| crystal | space group | system | method | remark | result |
|---|---|---|---|---|---|
| In4RhLa3 | Im-3m | - | DFT (PBEsol) | - | N(E) within ~0.4 eV of E_F 1.076 states/eV per atom; highest Γ-point phonon frequency of the simulation cell 162.9 1/cm |
| Hf2Ge | I4/mcm | Sc-on-Hf substitution, substitution level 1/16 | SOGGA | - | N(E) within ~0.4 eV of E_F 0.523 states/eV per atom |
| Ba8Sb5Te | I-4 | neutral Te-on-Sb antisite (site 1 of 2), 28-atom supercell | DFT (PBEsol) | doubtful: the average over energy may be far from the value at the Fermi level itself, and can even change the other way | N(E) within ~0.4 eV of E_F 0.575 states/eV per atom |
| GaZnHf4N2 | P-6m2 | Cd-on-Zn substitution, substitution level 1/4 | HSE06 hybrid DFT | - | N(E) within ~0.4 eV of E_F 0.256 states/eV per atom |
| Y4As3Te | P63/mmc | neutral As vacancy (site 2 of 2), 48-atom supercell | r2SCAN meta-GGA | - | N(E) within ~0.4 eV of E_F 0.297 states/eV per atom |
| Sn2AsTe | P-3m1 | Se-on-Te substitution (site 2 of 2), substitution level 1/9 | r2SCAN+SOC | - | N(E) within ~0.4 eV of E_F 0.431 states/eV per atom |
| Au3Sn | Cmcm | - | r2SCAN meta-GGA | - | N(E) within ~0.4 eV of E_F 0.369 states/eV per atom |
| Hf2FePdCu2Al2 | Pmm2 | - | DFT (PBEsol) | - | N(E) within ~0.4 eV of E_F 0.545 states/eV per atom; highest spin moment of any atom 1.316 Bohr magnetons |
| Mg8LaAg4 | I4/mmm | - | HSE06 hybrid DFT | - | N(E) within ~0.4 eV of E_F 0.458 states/eV per atom; arithmetic mean of the Voigt and Reuss shear moduli 17.04 GPa; Hill Young's modulus E_H 46.03 GPa; elastic constant C11 97.81 GPa; elastic constant C12 23.45 GPa; elastic constant C13 31.11 GPa |
| δ-Pd2Al3 | P-3m1 | Zn substituting for Pd, 1 in 18 | DFT-LDA | - | N(E) within ~0.4 eV of E_F 0.232 states/eV per atom |
| Al3Ru4Mo | P4/mmm | neutral Al vacancy (site 2 of 3), 32-atom supercell | DFT (PBEsol) | - | N(E) within ~0.4 eV of E_F 0.577 states/eV per atom |
| Ba4Pt8AsP3 | C222 | - | HSE06 hybrid DFT | - | N(E) within ~0.4 eV of E_F 0.268 states/eV per atom; ΔH_mix relative to BaPt2P (I41/amd) and BaPt2As (I41/amd) -2.978 meV/atom |
| AuPd | C2/m | Zn-on-Au substitution, substitution level 1/18 | HSE06 hybrid DFT | - | N(E) within ~0.4 eV of E_F 0.404 states/eV per atom |
| TiFe4Si3 | P4/mmm | neutral Si-on-Ti antisite, 32-atom supercell | DFT (PBEsol) | - | N(E) within ~0.4 eV of E_F 0.426 states/eV per atom |
| Co2AlSi2 | P-3m1 | Be substituting for Si, 25% Be | DFT-LDA | - | N(E) within ~0.4 eV of E_F 0.567 states/eV per atom |
| TaMo2Si4 | Amm2 | - | r2SCAN meta-GGA | - | N(E) within ~0.4 eV of E_F 0.270 states/eV per atom; ΔH_mix relative to Mo3Si4 (I4/mmm) and Ta3Si4 (I4/mmm) 1.033 meV/atom |
| Zr2N2Te | P-3m1 | - | mBEEF | - | N(E) within ~0.4 eV of E_F 0.104 states/eV per atom |
| CoPtNi2 | P4/mmm | Fe substituting for Ni, 25% Fe | DFT (PBEsol) | - | N(E) within ~0.4 eV of E_F 1.153 states/eV per atom; spin polarization near E_F -52.16 %; net spin magnetisation per cell 9.002 Bohr magnetons; highest spin moment of any atom 2.801 Bohr magnetons |
| Pd5ScS | P4/mmm | neutral S vacancy, 28-atom supercell | r2SCAN+rVV10+SOC | - | N(E) within ~0.4 eV of E_F 0.348 states/eV per atom |
| TiNi4Cu | F-43m | Ag substituting for Cu, 1 in 4 | vdW-DF-C09 | - | N(E) within ~0.4 eV of E_F 0.761 states/eV per atom |
| AuPd7 | Fm-3m | Zn-on-Pd substitution (next to 2 Au and 10 Pd), substitution level 1/28 | DFT-LDA | - | N(E) within ~0.4 eV of E_F 1.470 states/eV per atom |
| WRu2Ni | P4/mmm | Au substituting for Ni, 1 in 8 | r2SCAN meta-GGA | - | N(E) within ~0.4 eV of E_F 0.667 states/eV per atom |
| Bi3In2Au6Sb | Pm | - | DFT (PBEsol) | - | N(E) within ~0.4 eV of E_F 0.361 states/eV per atom; ΔH_mix relative to Au3InBi2 (Cmcm) and Au3InSb2 (Cmcm) -0.898 meV/atom |
| V2WO5N | Cmm2 | pair in the close arrangement | r2SCAN meta-GGA | - | N(E) within ~0.4 eV of E_F 0.363 states/eV per atom; spin polarization near E_F 99.26 %; net spin magnetisation per cell 6 Bohr magnetons; highest spin moment of any atom 1.375 Bohr magnetons; pair interaction energy (negative = attractive) 0.157 eV |
| CoIr2V | P4/mmm | Nb-on-vanadium substitution, substitution level 1/8 | AM05 | - | N(E) within ~0.4 eV of E_F 0.731 states/eV per atom |
| anti-ThCr2Si2-type BiLa2O2 | - | B-on-O substitution, 25% B-doped | HSE06 hybrid DFT | - | N(E) within ~0.4 eV of E_F 0.190 states/eV per atom |
| LaMg8Sb6 | R-3 | As-on-Sb substitution, substitution level 1/12 | r2SCAN meta-GGA | - | N(E) within ~0.4 eV of E_F 0.225 states/eV per atom |
| RhIrY2 | Fm-3m | Ni-on-Ir substitution, substitution level 1/8 | DFT (PBEsol) | - | N(E) within ~0.4 eV of E_F 0.428 states/eV per atom |
| Pd3Ca2Sb2 | C2/m | neutral Sb-on-Ca antisite, 28-atom supercell | DFT (PBEsol) | - | N(E) within ~0.4 eV of E_F 0.409 states/eV per atom |
| ordered TiCoNiGa0.5Al0.5 | P-4m2 | neutral Co-on-Ga antisite, 32-atom supercell | DFT (PBEsol) | - | N(E) within ~0.4 eV of E_F 0.891 states/eV per atom; spin polarization near E_F -10.89 %; net spin magnetisation per cell 5.729 Bohr magnetons; highest spin moment of any atom 1.312 Bohr magnetons |
| PtFe8 | I4/mmm | neutral Pt-on-Fe antisite (next to 13 Fe and 1 Pt), 27-atom supercell | HSE06 hybrid DFT | - | N(E) within ~0.4 eV of E_F 0.359 states/eV per atom; spin polarization near E_F -34.85 %; net spin magnetisation per cell 70.5 Bohr magnetons; highest spin moment of any atom 3.228 Bohr magnetons |
| GaCrMg14 | P-6m2 | - | r2SCAN meta-GGA | - | N(E) within ~0.4 eV of E_F 0.343 states/eV per atom; spin polarization near E_F -6.11 %; highest spin moment of any atom 4.230 Bohr magnetons |